(100)-oriented triclinic Pb2S3Sn2Te surface in P-1, thickness t = 6.9 Å by r²SCAN (remark: doubtful: the cells may differ in a second way, such as a distortion that only some of them made, so their differences needn't come from the stated change) → surface energy per unit area 0.53 J m-2
(100)-oriented orthorhombic CuO2Sr surface, thickness t = 7.2 Å by PBEsol → surface energy per unit area 0.92 J m-2
(100)-oriented orthorhombic In5La6Zn surface in Cmmm, thickness t = 8.2 Å by PBEsol → surface energy per unit area 0.90 J m-2
(11-20)-oriented trigonal AgAl2Au2Ca surface in P-3m1, thickness t = 4.4 Å by r2SCAN+SOC (remark: doubtful: it includes the strain energy of another functional's geometry) → surface energy per unit area 1.07 J m-2
(11-20)-oriented rhombohedral Br6Na3Sm surface in R-3, thickness t = 7.4 Å by PBEsol (remark: doubtful: the cells may differ in a second way, such as a distortion that only some of them made, so their differences needn't come from the stated change) → surface energy per unit area 0.16 J m-2
(001)-oriented tetragonal In8Sn surface in I4/mmm, thickness t = 5.0 Å by rMS-RPBEl (remark: doubtful: it includes the strain energy of another functional's geometry) → surface energy per unit area 0.35 J m-2
(11-20)-oriented trigonal Al3CuPd2 surface in P-3m1, thickness t = 8.5 Å by OFR2 (remark: doubtful: it includes the strain energy of another functional's geometry) → surface energy per unit area 1.29 J m-2
YRh2Sn in I4/mmm, (100) surface, 4.5 Å film by LDA (remark: doubtful: it includes the strain energy of another functional's geometry) → surface energy per unit area 1.27 J m-2
(11-20)-oriented hexagonal GaGeMg4Pt2 surface in P-6m2, thickness t = 6.5 Å by HSE06 (remark: doubtful: it includes the strain energy of another functional's geometry) → surface energy per unit area 1.16 J m-2
(001)-oriented orthorhombic GeMoZr surface in Pnma, thickness t = 16.6 Å by PET-OMat-S (machine-learned potential) → surface energy per unit area 2.06 J m-2
Nb2Rh3Zn in P4/mmm, (110) surface, 4.1 Å film by HSE06 (remark: doubtful: it includes the strain energy of another functional's geometry) → surface energy per unit area 2.10 J m-2
TaMo3 in C2/m, (100) surface, 7.9 Å film by HSE06 (remark: doubtful: it includes the strain energy of another functional's geometry) → surface energy per unit area 3.71 J m-2
(110)-oriented tetragonal TiW4 surface in I4/m, thickness t = 14.9 Å by EAM (force field) → surface energy per unit area 3.17 J m-2
(001)-oriented tetragonal Al3Fe4 surface in I4/mmm, thickness t = 9.8 Å by HSE06 (remark: doubtful: it includes the strain energy of another functional's geometry) → surface energy per unit area 1.16 J m-2
(100)-oriented monoclinic cobalt digermanide surface in C2/m, thickness t = 7.2 Å by HSE06 (remark: doubtful: it includes the strain energy of another functional's geometry) → surface energy per unit area 1.18 J m-2
(11-20)-oriented rhombohedral ordered Mg0.5Cd0.5S surface in R3m, thickness t = 8.1 Å by r²SCAN → surface energy per unit area 0.55 J m-2